{"compound": "C", "space_group": "Fd-3m", "system": "interstitial Al, in the lowest form on its migration path", "method": "r²SCAN", "remark": "this method missed its lab check", "principal value of the isotropic elastic dipole tensor, P, for q = +3 and E_F = E_VBM (positive = expansive) [eV]": 41.4}
{"compound": "B2 AlNi", "space_group": "Pm3̄m, No. 221", "system": "aluminum-site platinum (PtAl)", "method": "RPBE", "remark": "not checked against measurements", "isotropic elastic dipole (positive for lattice expansion) [eV]": 2.7}
{"compound": "zinc-blende SiGe", "space_group": "F4̄3m, No. 216", "system": "vanadium interstitial, alloy with ordered site occupancies, energetically preferred defect structure taken separately for each charge", "method": "r²SCAN", "remark": "the spin is unsure; not checked against measurements", "principal value of the isotropic elastic dipole tensor, P, for q = +1 and E_F = E_VBM (positive = expansive) [eV]": 4.9}
{"compound": "MgO", "space_group": "Fm3̄m, No. 225", "system": "sodium interstitial (Naᵢ), lowest-energy state along the hop path", "method": "r²SCAN", "remark": "a rival form or path lies close; not checked against measurements", "principal value of the isotropic elastic dipole tensor, P, for q = +1 and E_F = E_VBM (positive = expansive) [eV]": 21.1}
{"compound": "diamond cubic Si", "system": "yttrium interstitial (Yᵢ), lowest-energy structure taken separately for each charge", "method": "r²SCAN", "remark": "the spin is unsure", "diagonal component of the isotropic elastic dipole tensor, P_11 = P_22 = P_33 (charge state 0, positive for lattice expansion) [eV]": 12.7}
{"compound": "face-centered cubic Rh", "system": "substitutional beryllium impurity (BeRh)", "method": "GGA-PBEsol", "remark": "this method missed its lab check", "isotropic elastic dipole (positive for lattice expansion) [eV]": -6.5}
{"compound": "zinc-blende GaAs", "space_group": "F4̄3m, No. 216", "system": "aluminum interstitial (Alᵢ), lowest-energy state along the hop path", "method": "r²SCAN", "remark": "this method missed its lab check", "principal value of the isotropic elastic dipole tensor, P, for q = +3 and E_F = E_VBM (positive = expansive) [eV]": 11.8}
{"compound": "Au", "space_group": "Fm3̄m, No. 225", "system": "boron interstitial (Bᵢ), lowest-energy state along the hop path", "method": "RPBE", "remark": "the same calculation in PBEsol missed its lab check", "isotropic elastic dipole (positive for lattice expansion) [eV]": 8.3}
{"compound": "rock-salt TaC", "space_group": "Fm3̄m, No. 225", "system": "tantalum-site zirconium (ZrTa)", "method": "r²SCAN", "remark": "not checked against measurements", "isotropic elastic dipole (positive for lattice expansion) [eV]": 6.8}
{"compound": "CsCl-type AlRu", "system": "aluminum-site cadmium (CdAl)", "method": "RPBE", "remark": "not checked against measurements", "isotropic elastic dipole (positive for lattice expansion) [eV]": 8.3}
{"compound": "rock-salt TiN", "space_group": "Fm3̄m, No. 225", "system": "hydrogen interstitial (Hᵢ), lowest-energy state along the hop path", "method": "r²SCAN", "remark": "a rival form or path lies close; not checked against measurements", "isotropic elastic dipole (positive for lattice expansion) [eV]": 5.2}
{"compound": "rock-salt ZrN", "system": "helium interstitial (Heᵢ), lowest-energy state along the hop path", "method": "r²SCAN", "remark": "not checked against measurements", "isotropic elastic dipole (positive for lattice expansion) [eV]": 8.4}
{"compound": "c-BAs", "system": "arsenic-site silicon (SiAs), lowest-energy structure taken separately for each charge", "method": "HSE", "remark": "not checked against measurements", "principal value of the isotropic elastic dipole tensor, P, for q = -1 and E_F = E_VBM (positive = expansive) [eV]": -1.8}
{"compound": "Cu", "space_group": "Fm-3m", "system": "Pd on Cu's site", "method": "RPBE", "remark": "the same calculation in PBEsol missed its lab check", "isotropic elastic dipole (positive for lattice expansion) [eV]": 3.0}
{"compound": "diamond-cubic Ge", "system": "manganese interstitial (Mnᵢ), lowest-energy structure taken separately for each charge", "method": "HSE", "principal value of the isotropic elastic dipole tensor, P, for q = +2 and E_F = E_VBM (positive = expansive) [eV]": 7.6}
{"compound": "zinc-blende InP", "space_group": "F4̄3m, No. 216", "system": "indium-site boron (BIn), lowest-energy structure taken separately for each charge", "method": "DD-r2SCAN", "diagonal component of the isotropic elastic dipole tensor, P_11 = P_22 = P_33 (charge state 0, positive for lattice expansion) [eV]": -16.4}
{"compound": "Ag", "space_group": "Fm3̄m, No. 225", "system": "monovacancy complexed with a substitutional copper impurity (VAg–CuAg), lowest-energy state along the hop path", "method": "RPBE", "remark": "a rival form or path lies close; the same calculation in PBEsol missed its lab check", "isotropic elastic dipole (positive for lattice expansion) [eV]": -5.0}
{"compound": "rock-salt TiC", "system": "titanium-site germanium (GeTi)", "method": "r²SCAN", "remark": "not checked against measurements", "isotropic elastic dipole (positive for lattice expansion) [eV]": 0.7}
{"compound": "Al", "space_group": "Fm3̄m, No. 225", "system": "substitutional rhodium impurity (RhAl)", "method": "GGA-PBEsol", "remark": "this method missed its lab check", "isotropic elastic dipole (positive for lattice expansion) [eV]": -4.8}
{"compound": "fluorite-type CoSi₂", "system": "cobalt-site lithium (LiCo)", "method": "RPBE", "remark": "not checked against measurements", "isotropic elastic dipole (positive for lattice expansion) [eV]": 4.3}
{"compound": "Mo", "space_group": "Im3̄m, No. 229", "system": "substitutional titanium impurity (TiMo)", "method": "r²SCAN", "remark": "the same calculation in PBEsol missed its lab check", "isotropic elastic dipole (positive for lattice expansion) [eV]": -0.4}
{"compound": "3C-SiC", "space_group": "F4̄3m, No. 216", "system": "carbon-site chlorine (ClC), lowest-energy structure taken separately for each charge", "method": "HSE", "remark": "not checked against measurements", "principal value of the isotropic elastic dipole tensor, P, for q = +2 and E_F = E_VBM (positive = expansive) [eV]": 15.3}